Calculated properties

| formula | system | functional | remark | result |
|---|---|---|---|---|
| NH$_2$NH adsorbed on the Ir(111) surface with 1.9 preadsorbed Cp ligands per nm² | 1.61 nm² cell | rev-vdW-DF2 | this method missed its lab check on clean surfaces; the layer has a lower arrangement that the search missed | formation energy (against NH3(g) and H2(g)) 0.80 eV |
| interstitial F in a-InGaZnO$_4$ cooled at a rate of 270 K ps⁻¹ | at a site where it rests at charge -1 as a fluoride ion, with F bonded to In at 2.09 Å, In at 2.26 Å, Fermi level at the conduction band minimum, against ½F2 | DFT-HSE06 | a learned potential made the glass; not checked against measurements; one site in one model | formation energy (charge -1) -3.71 eV |
| O_i close to the Si(001)–Al$_2$O$_3$ boundary | 1.9 Å into the Si from interface 2, the lower (001) face of Si against Al2O3, bonded to 2 Si at charge 0, bonded to 2 Si at charge -2, Fermi level at the VBM of Si, against O2 molecules | DFT-HSE06 | one site in one model; includes a wider rearrangement of the stack; its rebonding leaves an atom further out short of a bond; not converged with the cell's size; its depth differs with its charge; not checked against measurements | formation energy (charge -2) -0.85 eV |
| hydrogen atom adsorbed on Al/Co-terminated CoAl (110) at a CH$_2$CHCH$_2$ precoverage of 3.3 per nm² | 0.91 nm² cell | rev-vdW-DF2 | this method missed its lab check on clean surfaces | formation energy (against H2(g)) -0.82 eV; change in adsorption energy from the clean surface (positive if weaker) -0.08 eV |
| SiH$_3$SiH$_2$(ads) on Rh(111) at a preadsorbed hfac coverage of 1.3 nm⁻² | 1.57 nm² cell, hfac: hexafluoroacetylacetonate | r2SCAN+rVV10//rev-vdW-DF2 | the same calculation in rev-vdW-DF2 missed its lab check on clean surfaces; the slab's lower magnetic state isn't used | formation energy (against SiH4(g) and H2(g)) -2.97 eV |
| O* on Mo(321) with 3.0 pre-adsorbed (CH$_3$)$_3$CN* per nm² | 1.67 nm² cell | optB88-vdW//rev-vdW-DF2 | the same calculation in rev-vdW-DF2 missed its lab check on clean surfaces; the layer has a lower arrangement that the search missed; the search may have missed a lower arrangement of the layer | formation energy (against H2O(g) and H2(g)) -1.88 eV |
| SiHCl$_2$ on CoSi$_2$(111) with Si termination and an Cl precoverage of 9.0 per nm² | 1.12 nm² cell | optB88-vdW//rev-vdW-DF2 | the same calculation in rev-vdW-DF2 missed its lab check on clean surfaces; may include a further rebuilding of the surface | formation energy (against HCl(g), SiH4(g) and H2(g)) -0.75 eV; change in adsorption energy from the clean surface (positive if weaker) 1.90 eV |
| SiH$_2$CH$_3$ adsorbed on the Cp-precovered, Ni/Si-terminated NiSi(111) surface (1.9 Cp/nm²) | 1.54 nm² cell | RPBE//rev-vdW-DF2 | the same calculation in rev-vdW-DF2 missed its lab check on clean surfaces | formation energy (against CH4(g), SiH4(g) and H2(g)) -0.13 eV |
| As_Ga near the Al$_2$O$_3$/As-terminated GaAs(001) interface | 8.1 Å into the GaAs from interface 2, the lower As-terminated (001) face of GaAs against Al2O3, at a site bonded to 4 As, Fermi level at the VBM of GaAs, against grey As and α-Ga | DFT-r2SCAN | one site in one model; not checked against measurements | formation energy (charge +2) 1.90 eV; formation energy (charge +1) 1.97 eV; formation energy (charge 0) 2.41 eV |
| O interstitial in an amorphous In-Ga mixed oxide (In:Ga = 1:1 by moles of metal) | at a site where it rests at charge 0 as a peroxide ion, with O bonded to In at 2.26 Å, In at 2.31 Å, In at 2.41 Å, and O bonded to In at 2.16 Å, In at 2.30 Å, Fermi level at the conduction band minimum, against ½O2 | DFT-HSE06 | a learned potential made the glass; not checked against measurements, and a related check on crystals missed; one site in one model | formation energy (charge 0) 1.06 eV; formation energy (charge -2) -1.13 eV |
| interstitial O near the interface of HfO2 on GaN(0001) | 0.5 Å into the GaN from interface 1, the Ga face, (0001), of GaN against HfO2, bonded to 4 Ga at charge +1, bonded to 1 Ga + 1 Hf + 1 N at charge 0, Fermi level at the VBM of GaN, against O2 molecules | HISS | one site in one model; includes a wider rearrangement of the stack; the defect moves or rebonds away from this site; its depth differs with its charge; not checked against measurements | formation energy (charge +1) -1.29 eV |
| N vacancy near the heterointerface of Al$_{0.5}$Ga$_{0.5}$N grown pseudomorphically on GaN(0001) | 1.6 Å into the GaN from interface 1, the Ga face, (0001), of GaN against Al0.5Ga0.5N, at a site bonded to 4 Ga, Fermi level at the VBM of GaN, against N2 molecules | DFT-r2SCAN | one site in one model; not checked against measurements | formation energy (charge +3) 2.07 eV; formation energy (charge +2) 1.96 eV; formation energy (charge +1) 1.83 eV; formation energy (charge 0) 4.27 eV; formation energy (charge -1) 6.87 eV |
| F_O defect in a-In-Ga-Zn-O with a cation ratio of In:Ga:Zn = 5:1:6 | at an O site originally bonded to Ga at 1.84 Å, In at 2.06 Å, In at 2.16 Å, Fermi level at the conduction band minimum, against ½F2 and ½O2 | DFT-HSE06 | a learned potential made the glass; not checked against measurements; one site in one model; includes a lasting rearrangement of the glass | formation energy (charge +1) -1.13 eV |
| interstitial O in amorphous In-Ga-Zn oxide (In:Ga:Zn = 2:1:3) | at a site where it rests at charge 0 as a peroxide ion, with O bonded to Zn at 2.01 Å, Ga at 2.13 Å, Zn at 2.39 Å, and O bonded to Zn at 1.98 Å, Zn at 2.09 Å, In at 2.50 Å, Fermi level at the conduction band minimum, against ½O2 | DFT-r2SCAN | a learned potential made the glass; not checked against measurements, and a related check on crystals missed; one site in one model; includes a lasting rearrangement of the glass | formation energy (charge -2) -0.11 eV |
| N adatom on Ru(0001) already carrying 5.9 Cl atoms/nm² | 1.02 nm² cell | r2SCAN+rVV10//rev-vdW-DF2 | the same calculation in rev-vdW-DF2 missed its lab check on clean surfaces | formation energy (against NH3(g) and H2(g)) 0.24 eV; change in adsorption energy from the clean surface (positive if weaker) 0.62 eV |
| N on Si's site near the interface of pseudomorphic Si0.75Ge0.25 on Si(001) | 0.3 Å into the Si0.75Ge0.25 from interface 1, at a site bonded to 1 Ge + 3 Si, Fermi level at the VBM of Si0.75Ge0.25, against N2 molecules and Si | HISS | one site in one model; not checked against measurements | formation energy (charge +1) 1.55 eV; formation energy (charge 0) 1.67 eV; formation energy (charge -1) 2.51 eV |
| Si-terminated HfSi(210) slab (bulk axes b < c < a) with adsorbed cyclic C(CH$_3$)(SiI)CHCHCHCH | - | r2SCAN+rVV10//rev-vdW-DF2 | the same calculation in rev-vdW-DF2 missed its lab check; some starts fell apart, so it may be short-lived | formation energy (against CH4(g), SiH4(g), HI(g) and H2(g)) 4.54 eV |
| cyclo[C(CH2)CCHCHCH] adsorbed on Si-terminated PtSi(011) (axes b < a < c) precovered with 15.8 Si per nm² | 1.58 nm² cell | r2SCAN+rVV10//rev-vdW-DF2 | the same calculation in rev-vdW-DF2 missed its lab check on clean surfaces; the surface itself rearranges; the search may have missed a lower arrangement of the layer | formation energy (against CH4(g) and H2(g)) 6.65 eV; change in adsorption energy from the clean surface (positive if weaker) -0.13 eV |
| O vacancy near the interface of amorphous HfO$_2$ on monolayer MoS$_2$ | 5.0 Å into the amorphous HfO2 from interface 2, at a site bonded to 3 Hf, Fermi level at the VBM of monolayer MoS2, against O2 molecules | r2SCAN+rVV10 | one site in one model; the defect moves or rebonds away from this site; not converged with the cell's size; a lower structure may be missing; not checked against measurements | formation energy (charge +2) -0.50 eV |
| interstitial oxygen in amorphous indium gallium zinc oxide (In:Ga:Zn = 2:3:1) | at a site where it rests at charge 0 as a peroxide ion, with O bonded to Ga at 1.90 Å, In at 2.16 Å, and O bonded to Ga at 1.94 Å, Zn at 2.18 Å, Fermi level at the conduction band minimum, against ½O2 | DFT-r2SCAN | a learned potential made the glass; not checked against measurements, and a related check on crystals missed; one site in one model | formation energy (charge 0) 0.70 eV |
| an N vacancy near the interface of Si2N2O on Si(001) | 0.2 Å into the Si from interface 1, at a site bonded to 3 Si, Fermi level at the VBM of Si, against N2 molecules | DFT-HSE06 | one site in one model; the defect moves or rebonds away from this site; not checked against measurements | formation energy (charge +1) 3.17 eV |
| H interstitial in an amorphous In-Ta mixed oxide (In:Ta = 5:1 by moles of metal) | mean over sites, Fermi level at the conduction band minimum, against ½H2 | HISS | a learned potential made the glass; not checked against measurements; single trapped electrons weren't searched, and may be lower in hybrids | formation energy (charge +1) -0.30 eV; formation energy (charge -1, counting only the hydride at -1) 0.65 eV |
| O_i close to the Si(001)–HfO$_2$ boundary | 0.7 Å into the Si from interface 1, the upper (001) face of Si against HfO2, bonded to 2 Hf + 1 Si at charge 0, bonded to 3 Hf at charge -2, Fermi level at the VBM of Si, against O2 molecules | HISS | one site in one model; the defect moves or rebonds away from this site; not checked against measurements | formation energy (charge 0) -4.33 eV |
| near-interface hydrogen interstitial in a-Al$_2$O$_3$/ML-WSe$_2$ | 0.4 Å into the monolayer WSe2 from interface 2, bonded to 1 O at charge +1, bonded to 1 Al at charge -1, Fermi level at the VBM of monolayer WSe2, against H2 molecules | r2SCAN+rVV10 | one site in one model; not checked against measurements | formation energy (charge 0) 1.93 eV |